DFT results

amorphous Si3N4 with 4.3 NH2 and 4.3 NH per nm², reaction N-H* + Hf(MeCp)2Me(OMe) → N-Hf(MeCp)2(OMe)* + CH4 (Hf(MeCp)2Me(OMe) = methoxo(methyl)bis(methylcyclopentadienyl)hafnium) at a full inhibitor layer of acetic acid (bound by AcOH + NH2* → C2H3O2* + NH3; 4.3 per nm²), less one molecule per cell,, 1.16 nm² cell; ωB97M-V//r2SCAN+rVV10 (remark: not checked against measurements; a spectator ligand has slipped on or left its metal; its edge-sharing tetrahedra may be unusually reactive; one patch of a glass that a learned potential made; the slab has a lower form); apparent activation energy relative to the separated reactants: 1.05 eV; transition-state energy relative to the adsorbed state: 2.27 eV; ETS(inhibited) − ETS(uninhibited), each at its best site: 1.08 eV; ΔE, separated reactants → adsorbed products: -1.11 eV; reaction energy from the separated reactants to the separated products: -1.08 eV
amorphous In-Ga-Zn oxide (In:Ga:Zn = 2:1:1), O atom (bonded to 3 In and 1 Ga at 1.91 to 2.40 Å), defect-free, quenched sample 1; r2SCAN with semicore states (remark: such values missed their lab check; a learned potential made the glass); NQCC C_Q for ¹⁷O: 2.84 MHz
gas-phase reaction SnCl3 → SnCl2 + Cl; r2SCAN-D4//PBE0-D3(BJ); ΔH_diss(298 K) of the bond: 199.4 kJ mol⁻¹
3C-silicon carbide (F4̄3m), nearest-neighbor C_{Si}–O_{C} pair, minimum-energy configuration at every charge state; DFT (r2SCAN) (remark: not checked against measurements); trace of the relaxation volume tensor for q = +1, EF at the VBM: -8.1 Å3; defect relaxation volume in charge state +1 at EF = E_CBM: -8.5 Å3; strain derivative of the defect formation energy, dE_f/dε, for biaxial tension in the (001) plane, q = +1, EF at the VBM: 155 meV/%; lowest slope of formation energy vs. tensile strain among defect orientations, uniaxial stress along [110], charge +1, Fermi level at the valence band maximum: -5 meV/%; formation energy change per unit tensile strain under [110] uniaxial stress, highest value over orientations, q = +1, EF at the valence band maximum: 169 meV/%
diplatinum silicide(211) (I4/mmm), outer planes as cut: Pt/Si/Pt/Pt at depths of 0.0/0.4/0.8/1.7 Å, axes: 4.0 × 4.0 × 6.0 Å; r2SCAN+rVV10//rev-vdW-DF2 (remark: not checked against measurements); specific surface energy: 2.34 J/m²
all-amorphous HfO₂-on-In₃GaZn₂O₈ stack, added Ag atom (bonded to 3 O at 2.18 to 2.35 Å and 1 Zn at 2.59 Å; 0.5 Å into the amorphous In3GaZn2O8 from the interface) at interstitial Ag (charge +1; 0.5 Å into the amorphous In3GaZn2O8 from the interface) in a stack; r2SCAN ΔSCF on HSE06 geometries (remark: atoms' shifts narrowly missed their lab check; one small model of the interface; includes a wider rearrangement of the stack; atoms move off their sites); Ag 3d core-electron binding energy shift (ΔCEBE) from gas-phase AgCl (vacuum-level reference) to the solid (amorphous In₃GaZn₂O₈ VBM reference): -9.46 eV
diamond-cubic germanium (Fd3̄m), nearest-neighbor S_{Ge}–Oᵢ pair, at the measured lattice, charge +2, atom: S with 4 Ge at 2.40 to 2.57 Å and 1 O at 2.81 Å, part of the defect; HSE06 ΔSCF on r2SCAN geometries (remark: such values missed their lab check, which had only other elements; one k-point can split like atoms by about 0.3 eV); ΔEB(S 2p) relative to S_Ge (q = 0): 1.10 eV
In–O scission reaction between HF and a water-solvated indium silicate cluster (In(OH)₂(H₂O)-OSi(OH)₃), plus 3 explicit H2O, etchant conc. 1 M, route beginning with attachment of the incoming group to the metal; ωB97M-V/SMD//B3LYP-D4 (remark: this method missed its lab check; includes the metal's uptake of water; the metal may hold too few waters; forms with a further bridge, which can be much lower, were left out); ΔE_elec of the reactant complex vs. separated reactants: -116.5 kJ mol⁻¹; electronic energy of TS1 (In–F bond formation) relative to the isolated reactants: -101.4 kJ mol⁻¹; electronic energy ΔE of intermediate 1 (bond unbroken, new ligand other than H₂O on the metal centre) with respect to the free reactants: -130.8 kJ mol⁻¹; electronic energy of TS2 (2 H transfers) relative to the separated reactants: -87.9 kJ mol⁻¹; ΔEel of INT2 vs. separated reactants (scissile bond intact, new non-aqua ligand on the metal): -108.7 kJ mol⁻¹; electronic energy change from the separated reactants to transition state 3 (In-O bond dissociation): -96.3 kJ mol⁻¹
reaction Si₂H₆* + Cl* → SiH₃SiH₂* + HCl* on Si-terminated Mo₃Si(110); r2SCAN+rVV10//rev-vdW-DF2 (remark: the same calculation in rev-vdW-DF2 missed its lab check; an adsorbate has partly split); reaction barrier referenced to the separately adsorbed reactants: 0.46 eV
gas-phase reaction YCl2(NCO) → YCl2 + NCO; r2SCAN-D4//PBE0-D3(BJ) (remark: not checked against measurements); ΔH_diss(298 K) of the bond: 503.5 kJ mol⁻¹
hydroxylated (101) face of α-cristobalite (SiO₂) bearing 4.9 Q³ silanols per nm², etch step (*O)3Si(OCH3) + HF(g) + H2O(g) → (*O)2SiF(OCH3) + *OH + H2O(g) (HF breaking the Si-O back bond, with H2O as the proton's relay), computational cell spanning 1.63 nm² in the surface plane; HSE06-D3(BJ)//r2SCAN+rVV10 with a CCSD(T) cluster correction (remark: r2SCAN+rVV10 missed its lab check on barriers); ΔE‡ relative to the adsorbed reactants: 1.29 eV; ETS (relative to separated reactants): 0.03 eV
the reaction SiI3CH2CHCH2* → CH2CHCH2* + SiI3* on Si-terminated NiSi2(111); harmonic transition-state theory on r2SCAN+rVV10//rev-vdW-DF2 (remark: the same calculation in rev-vdW-DF2 missed its lab check on barriers; only an estimate, as no saddle converged); log10 k_fwd (s⁻¹) at 200 °C: 0.1; log10 k_fwd (s⁻¹) at 300 °C: 2.7; log10 k_fwd (s⁻¹) at 400 °C: 4.5; common logarithm of the rate constant of the back reaction in s⁻¹ per site, at 300 °C and unit coverages: -3.7; log10 γ at 300 °C, γ = reaction probability per gas-surface collision: -5.1
ZrO₂(1̄11) (monoclinic, fluorinated surface, 18.0 F/nm²), ligand transfer F* + HCl → Cl* + HF, which hands Cl to a top Zr atom (originally bonded to 5 F and 3 O), simulation cell with a 1.33 nm² cross-section parallel to the surface; HSE06-D3(BJ)//r2SCAN+rVV10 (remark: not checked against measurements; the ligand ends on another atom; the starting site has a lower form; the surface is metastable, as it has a lower form); reaction energy from the separated reactants to the separated products: 0.23 eV
rutile cell of 8 TiO₂ formula units with 2 Ti replaced with La and 1 O atom removed, most stable arrangement found, (110)-oriented film, -2% in-plane biaxial strain, P1 symmetry, axes of the ideal rutile cell, a ≤ b, monodomain, clamped-cell response at 0 K; DFT (LDA) (remark: the same calculation in r2SCAN+rVV10 missed its lab check; the rutile cell is probably only metastable; the rutile cell is partly reconstructed; for one orientation of the dopants; r2SCAN+rVV10 missed a lab check of how strain shifts anatase's soft mode; undoped rutile TiO2 comes out much too soft); induced out-of-plane polarisation at a field of 1 MV/cm, in the softer sense: 1.10 μC/cm²; dielectric energy storage density under 1 MV/cm perpendicular to the film for the softer field sign: 0.55 J/cm³
Σ5 (110)/(7-10)[001] asymmetric tilt grain boundary in rock-salt TiN; DFT (r2SCAN) (remark: not checked against measurements; may depend on the cell's size); work of separation relative to the crystal's relaxed free surfaces: 2.67 J/m²
M-phase (P21/c) Hf₀.₅Zr₀.₅O₂ (111) film with 5 layers of metal ions and vacuum on both sides, hafnium and zirconium occupying alternate planes, 4 HF added to each face of the 49 Å² cell; r2SCAN+rVV10 (remark: not checked against measurements; sensitive to the arrangement of H); absolute vacuum-level difference between the two surfaces: 0.05 eV; shift in bulk-based ionization potential from the bare-slab value (averaged over both surfaces): 0.26 eV
gaseous HfCl4(NH3), name: amminetetrachlorohafnium; r2SCAN-D4//ωB97X-D3(BJ) (remark: not checked against measurements); vertical ionization energy: 10.37 eV; AIE: 9.80 eV; vertical electron affinity: 0.40 eV; EA (adiabatic): 0.72 eV; anion VDE: 1.62 eV
amorphous In-Ga-Zn oxide (In:Ga:Zn = 2:2:1), Zn atom (bonded to 4 O at 1.93 to 2.05 Å), defect-free, quenched sample 5; DFT (r2SCAN) (remark: such values missed their lab check; a learned potential made the glass); ⁶⁷Zn NMR quadrupolar coupling parameter C_Q: -11.4 MHz; EFG tensor asymmetry: 0.64
an adlayer of CH3 on Ni-terminated δ-Ni2Si(100) (axes b < a < c), 1.05 nm² cell; rev-vdW-DF2; work function Φ at 1.0 nm⁻²: 4.67 eV; mean Bader charge per adsorbate at 1.0 per nm²: -0.57 e; work function Φ at 3.8 nm⁻²: 4.08 eV; mean Bader charge per adsorbate at 3.8 per nm²: -0.59 e; work function Φ at 5.7 nm⁻²: 3.90 eV; mean Bader charge per adsorbate at 5.7 per nm²: -0.50 e
adlayer of CuCp on Al-terminated θ-CuAl2(001), 1.83 nm² of surface per periodic cell; r2SCAN+rVV10//rev-vdW-DF2 (remark: not checked against measurements); integral formation energy per adsorbate at 0.5 nm⁻², Cu(s)/CH₄(g)/H₂(g) references: 6.01 eV; integral formation energy per adsorbate at 1.6 nm⁻², Cu(s)/CH₄(g)/H₂(g) references: 5.97 eV; integral formation energy per adsorbate at 2.7 nm⁻², Cu(s)/CH₄(g)/H₂(g) references: 5.92 eV; integral formation energy per adsorbate at 3.3 nm⁻², Cu(s)/CH₄(g)/H₂(g) references: 6.09 eV
cobalt cluster (n = 3) on a bare MgO(100) substrate, lowest-energy structure lying parallel to the surface; r2SCAN+rVV10 (remark: the flat form isn't level); minimum Co-Co interatomic distance in the cluster: 2.16 angstrom; shortest interatomic distance to O in the surface: 1.89 angstrom; Q_Bader of the cluster: -0.23 e; total Hirshfeld spin moment of the cluster: 6.7 μ_B; adhesion energy relative to the free cluster frozen in its supported geometry (positive = bound): 2.61 eV
the gas-phase reaction Zn(OEt)2 + HF → ZnF(OEt) + EtOH; CCSD(T)//PBE0-D3(BJ) (remark: not checked against measurements; the saddle lies below the separated products; the reactants first form a complex; the barrier from the reactants' complex may be much higher); ΔH^‡ at 298 K for one step, referenced to isolated reactants: -49.8 kJ mol⁻¹
reaction of [Ce(H₂O)₈]³⁺ with H₃SiO₄⁻ in water to give [Ce(H₃SiO₄)(H₂O)₇]²⁺ and H₂O, ligand, in any protonation state: silicate; ωB97M-V/C-PCM//B3LYP-D4 with no outer waters (remark: the same calculation in ωB97M-V/SMD missed its lab check); binding constant expressed as log10 K at 25 °C: 22.7
bare Ru(0001), reaction FC6H4NH2 → C6H5FN* + H* (by N-H scission), 1.01 nm² cell, gas at 10 Pa; transition-state theory on optB88-vdW//r2SCAN+rVV10 (remark: r2SCAN+rVV10 missed its lab check on sticking probabilities; with estimated vibrations); log k (base 10, k in s⁻¹) for the surface reaction from the adsorbed state at 250 °C: 5.5